DFT results

r2SCAN+rVV10 shifted to the HSE06 gap gives ordered CuI0.5Br1.5 (space group Pm, no. 6) a 589 nm absorption coefficient due to k-conserving transitions of 49 per μm.